According to r²SCAN, Co4Ga (No. 87) has an elastic constant C16 of -59.4 GPa.
At the r²SCAN+rVV10 level, C8H8BiCl3N4 (P-1) shows an elastic constant C45 of 0.8 GPa, an elastic constant C46 of -2.6 GPa and an elastic constant C56 of -1.7 GPa.
At the r²SCAN level, MgTaCo2 (No. 123) shows an elastic constant C11 of 249 GPa, an elastic constant C12 of 84.5 GPa, an elastic constant C13 of 57.9 GPa, an elastic constant C33 of 169 GPa, an elastic constant C44 of 77.4 GPa and an elastic constant C66 of 95.4 GPa.
According to r²SCAN, Sr2Ga3Si (No. 69) has an elastic constant C11 of 149 GPa, an elastic constant C12 of 12.3 GPa, an elastic constant C13 of 28.1 GPa, an elastic constant C22 of 92.1 GPa, an elastic constant C23 of 13.0 GPa and an elastic constant C33 of 150 GPa.
According to r²SCAN, LiSrAlF6 (LiSAF) (No. 163) has an elastic constant C11 of 106 GPa, an elastic constant C12 of 40.6 GPa, an elastic constant C13 of 48.9 GPa, an elastic constant C33 of 105 GPa, an elastic constant C44 of 45.8 GPa and an elastic constant C15 of 20.8 GPa.
At the r²SCAN level, CaZnTi2O6 (C2/c) shows an elastic constant C46 of 7.6 GPa.
At the r²SCAN+rVV10 level, Ba2ZnP2 (No. 72) shows an elastic constant C11 of 82.4 GPa, an elastic constant C12 of 29.6 GPa, an elastic constant C13 of 27.7 GPa, an elastic constant C22 of 91.1 GPa, an elastic constant C23 of 19.3 GPa and an elastic constant C33 of 92.7 GPa.
According to r²SCAN, Rh2(SeO3)3 (P63/m) has an elastic constant C11 of 55.6 GPa, an elastic constant C12 of 25.7 GPa, an elastic constant C13 of 27.1 GPa, an elastic constant C33 of 114 GPa and an elastic constant C44 of 30.5 GPa.
According to r²SCAN, ScFeAl4 (No. 51) has an elastic constant C44 of 86.3 GPa, an elastic constant C55 of 71.7 GPa and an elastic constant C66 of 93.5 GPa.
At the r²SCAN+U level, CoFeF6 (No. 2) shows an elastic constant C11 of 57.3 GPa, an elastic constant C12 of -14.4 GPa, an elastic constant C13 of 26.4 GPa, an elastic constant C22 of 60.6 GPa, an elastic constant C23 of 27.9 GPa and an elastic constant C33 of 114 GPa.
According to r²SCAN, MgTaIr2 (No. 139) has an elastic constant C11 of 361 GPa, an elastic constant C12 of 177 GPa, an elastic constant C13 of 176 GPa, an elastic constant C33 of 392 GPa, an elastic constant C44 of 132 GPa and an elastic constant C66 of 169 GPa.
According to r²SCAN+U, ZnNiAs2O7 (No. 14) has an elastic constant C44 of 53.8 GPa, an elastic constant C55 of 36.3 GPa, an elastic constant C66 of 51.2 GPa, an elastic constant C15 of -19.0 GPa, an elastic constant C25 of -13.6 GPa and an elastic constant C35 of -13.7 GPa.
At the r²SCAN+U level, Ca2Ta2VO8 (No. 15) shows an elastic constant C44 of 66.6 GPa, an elastic constant C55 of 55.4 GPa, an elastic constant C66 of 41.3 GPa, an elastic constant C15 of 19.5 GPa, an elastic constant C25 of -7.7 GPa and an elastic constant C35 of 28.7 GPa.
According to r²SCAN+rVV10, In2S3 (indium(III) sulfide) (No. 9) has an elastic constant C11 of 51.6 GPa, an elastic constant C12 of 19.9 GPa, an elastic constant C13 of 16.6 GPa, an elastic constant C22 of 48.2 GPa, an elastic constant C23 of 10.5 GPa and an elastic constant C33 of 71.3 GPa.
At the r²SCAN level, CsY(SeO3)2 (Pa-3) shows an elastic constant C11 of 70.1 GPa, an elastic constant C12 of 20.6 GPa and an elastic constant C44 of 32.2 GPa.
According to r²SCAN, HoNiGe (No. 62) has an elastic constant C11 of 184 GPa, an elastic constant C12 of 57.4 GPa, an elastic constant C13 of 73.2 GPa, an elastic constant C22 of 223 GPa, an elastic constant C23 of 103 GPa and an elastic constant C33 of 188 GPa.
According to r²SCAN, Ta5Si (No. 65) has an elastic constant C44 of 118 GPa, an elastic constant C55 of 116 GPa and an elastic constant C66 of 19.3 GPa.
At the r²SCAN level, Sc2Pd8Te (P4/mmm) shows an elastic constant C11 of 205 GPa, an elastic constant C12 of 111 GPa, an elastic constant C13 of 123 GPa, an elastic constant C33 of 195 GPa, an elastic constant C44 of 75.0 GPa and an elastic constant C66 of 70.3 GPa.
According to r²SCAN, CuInF5 (No. 15) has an elastic constant C44 of 30.6 GPa, an elastic constant C55 of 63.8 GPa, an elastic constant C66 of 20.8 GPa, an elastic constant C15 of 58.6 GPa, an elastic constant C25 of -23.8 GPa and an elastic constant C35 of -15.9 GPa.
At the r²SCAN+U level, SrVO3 (P-1) shows an elastic constant C45 of -5.8 GPa, an elastic constant C46 of 5.4 GPa and an elastic constant C56 of -7.0 GPa.
According to r²SCAN, CaCu3Ga2Ru2O12 (No. 12) has an elastic constant C44 of 105 GPa, an elastic constant C55 of 105 GPa, an elastic constant C66 of 97.9 GPa, an elastic constant C15 of -0.3 GPa, an elastic constant C25 of -0.6 GPa and an elastic constant C35 of -4.0 GPa.
According to r²SCAN, Sr2PdIn3 (Cm) has an elastic constant C44 of 28.5 GPa, an elastic constant C55 of 22.3 GPa, an elastic constant C66 of 23.2 GPa, an elastic constant C15 of -3.3 GPa, an elastic constant C25 of 13.0 GPa and an elastic constant C35 of -7.3 GPa.
According to r²SCAN+rVV10, C4H6O4 (P21/c) has an elastic constant C44 of 8.3 GPa, an elastic constant C55 of 45.5 GPa, an elastic constant C66 of 14.3 GPa, an elastic constant C15 of -45.4 GPa, an elastic constant C25 of 3.2 GPa and an elastic constant C35 of -32.5 GPa.
At the r²SCAN level, Ca3Ni8In4 (P63mc) shows an elastic constant C11 of 148 GPa, an elastic constant C12 of 72.2 GPa, an elastic constant C13 of 55.1 GPa, an elastic constant C33 of 159 GPa and an elastic constant C44 of 31.8 GPa.